Calculated properties

rev-vdW-DF2 run on hydroxylated monoclinic ZrO2(-111) slab carrying 2.3 terminal OH groups, 2.3 bridging OH groups and 2.3 H2O molecules per square nanometer, band of the torsion of OH2 bonded to Zr (3 modes per cell), 1.3 nm² supercell (remark: such values missed their lab check in r2SCAN+rVV10) finished: ω_harm (intensity-weighted mean) = 515 cm⁻¹
transition-state theory on r2SCAN+rVV10 run on clean tungsten (110) surface, reaction HfCp(NMe2)3 → Hf(C5H5)(NMe2)2* + NMe2* (HfCp(NMe2)3 = (cyclopentadienyl)tris(dimethylamido)hafnium) at a full inhibitor layer of trimethoxy(phenyl)silane (bound by SiPh(OMe)3 → SiC9H13O3* + ½ H2; 1.3 per nm²), cell footprint 1.48 nm², gas pressure set to 10 Pa (remark: not checked against measurements; from a constrained structure, not a true saddle; with estimated vibrations) finished: log10 of the pre-exponential factor for the reaction from the adsorbed state in s⁻¹ at 250 °C = 8.2, log10 of the rate constant from the adsorbed state in s⁻¹ at 250 °C = -25.3
optB88-vdW//rev-vdW-DF2 run on BH3* + F* → BH2* + HF* on Mo(110) (10.7 F/nm² precoverage), 1.12 nm² surface supercell (remark: the same calculation in rev-vdW-DF2 missed its lab check on clean surfaces' barriers; the layer has a lower arrangement that the search missed; the layer rearranges into a higher form than its reference, and a lower one may exist) finished: change in transition-state energy from the clean surface, with both energies relative to the gas = 0.64 eV
LAK on r2SCAN geometries run on amorphous In-Ga-Zn-O (In:Ga:Zn = 4:1:1), In atom (bonded to 6 O; 3.89 Å from the defect) at an O vacancy holding one H (charge -1; as H on metal; the missing O was bonded to 1 In and 2 Ga; nearest metals Zn at 1.7 Å, In at 1.8 Å, In at 2.3 Å, In at 2.4 Å and Ga at 3.5 Å) (remark: such values missed their lab check, which had only other elements; a learned potential made the glass; metals trap two of the electrons, and in HSE06 such forms are almost never as stable as charge +1) finished: ¹¹⁵In nuclear quadrupole coupling constant (C_Q) = 232 MHz
r2SCAN+rVV10 run on polar o-phase (Pca21) Hf0.5Zr0.5O2 (111) film with 5 layers of metal ions and vacuum on both sides, polar axis c, Hf and Zr in alternate planes, at -3% biaxial strain, with 1 × (OH⁻ added on the positive face and H⁺ added on the negative face) per 43 Å² cell (remark: not checked against measurements) finished: average bond distance in metal layer 1 counting from the positively polarised surface = 2.120 angstrom, average bond distance in metal layer 2 counting from the positively polarised surface = 2.119 angstrom, average bond distance in metal layer 3 counting from the positively polarised surface = 2.117 angstrom, average bond distance in metal layer 4 counting from the positively polarised surface = 2.116 angstrom, average bond distance in metal layer 5 counting from the positively polarised surface = 2.099 angstrom
HSE06-D3(BJ)//r2SCAN+rVV10 with a ωB97M-V cluster correction run on NH2/H-terminated Si(100)-(2×1) (one of each per dimer, all NH2 on the same side of the dimer row), reaction N-H* + Si2Cl6 → N-Si(SiCl3)Cl2* + HCl (first ligand exchange; SiCl3 = trichlorosilyl), 1.18 nm² surface cell (remark: r2SCAN+rVV10 missed its lab check on barriers) finished: energy barrier relative to the adsorbed reactants = 0.35 eV, E(TS) − E(separated reactants) = -0.49 eV, reverse barrier from the adsorbed products = 0.77 eV, overall E_a (max. rise from any state to a later state, incl. desorption) = 0.84 eV
rev-vdW-DF2 run on supported W_4 cluster on bare β-phase Si3N4(0001), without surface reaction (remark: the same calculation in r2SCAN+rVV10 missed its lab check; the surface is metastable, as it has a lower form; the flat form isn't level) finished: energy of the heaped or upright form less the flat-lying form = -0.70 eV
HSE06-D3(BJ)//r2SCAN+rVV10 run on H-terminated Si(110) (except at the reaction site), reaction F* + H* → HF(g) (recombinative desorption) at two bonded surface atoms (Si-F and Ge-H), 1.25 nm² surface cell (remark: not checked against measurements) finished: reaction energy ΔE with the products at infinite separation = 2.71 eV, reaction energy (to the adsorbed products, before desorption) = 2.49 eV, E_des of the gas-phase product = 0.22 eV
transition-state theory on rev-vdW-DF2//r2SCAN+rVV10 run on amorphous SiO2 with 4.1 OH groups per square nanometer, reaction O-H* + O-BCl2* → (O)2BCl* + HCl (later ligand exchange; following O-H* + BCl3 → O-BCl2* + HCl; the grafted B is bonded to one O and one OH of the surface), surface cell area 1.45 nm² (remark: r2SCAN+rVV10 missed its lab check on barriers; one patch of a glass that a learned potential made) finished: log10 of the rate constant in s⁻¹ at 100 °C = 6.7, log10 of the rate constant in s⁻¹ at 200 °C = 8.0, log10 of the rate constant in s⁻¹ at 300 °C = 8.9, log10 of the rate constant in s⁻¹ at 400 °C = 9.5
transition-state theory on HSE06-D3(BJ)//r2SCAN+rVV10 run on amorphous Al2O3 surface bearing 7.2 OH groups per nm², MoCl5 adsorbed on a full inhibitor layer of phenol (bound by phenol + OH* → C6H5O* + H2O; 3.6 per nm²), less one molecule per cell,, 1.11 nm² surface unit cell (remark: not checked against measurements; one patch of a glass that a learned potential made; the slab has a lower form; with estimated vibrations) finished: activation energy of non-dissociative desorption at 400 °C (Arrhenius) = 1.50 eV, log10(k_des/s⁻¹) for molecular desorption at 250 °C = 3.1, log10(k_des/s⁻¹) for molecular desorption at 400 °C = 6.4, log10(k_des/s⁻¹) for molecular desorption at 550 °C = 8.4
LAK on r2SCAN geometries run on amorphous In-Ga-Zn-O (In:Ga:Zn = 2:1:1), O atom (bonded to 1 In and 3 Zn; 2.82 Å from the defect) at an O vacancy holding two H (charge 0; as two H on metals; the missing O was bonded to 1 In, 1 Ga and 1 Zn; nearest metals Zn at 1.5 Å, Ga at 2.0 Å, In at 2.2 Å, Ga at 2.8 Å and Zn at 3.7 Å) (remark: such values missed their lab check; a learned potential made the glass) finished: ¹⁷O quadrupolar coupling constant C_Q = -2.17 MHz
r2SCAN run on InGaZnO4 (indium gallium zinc oxide) (P2/m), Zn_Ga-Li_Zn pair, cation-ordered cell, minimum-energy defect configuration for every charge state (remark: not checked against measurements) finished: lowest principal value of the force dipole tensor at defect charge q = 0 (positive when it dilates the crystal) = 1.5 eV, intermediate eigenvalue of the elastic dipole tensor in charge state 0 (positive for lattice expansion) = 3.9 eV, elastic dipole tensor, max. principal value (q = 0, > 0 for expansion) = 12.2 eV